Computed values

compound	method	remark	result
cubic HfRu(111) on top of rhombohedral Pt₃Te₄(0001)	r2SCAN+rVV10	-	work of separation 2.42 J/m²; shortest distance across 2.60 Å; contact potential -0.55 eV
rutile-type IrO₂(100) on top of orthorhombic La₂TiO₅(001)	r2SCAN+rVV10	this method failed a lab check: work of separation	work of separation 2.00 J/m²
orthorhombic Pd₇Se₄(100) on top of monoclinic BiO₂(100)	r2SCAN+rVV10	this method failed a lab check: work of separation	work of separation 1.02 J/m²
hexagonal C(0001) on top of hexagonal BaNiO₃(101̄0)	r2SCAN+rVV10	this method failed a lab check: work of separation	work of separation 0.38 J/m²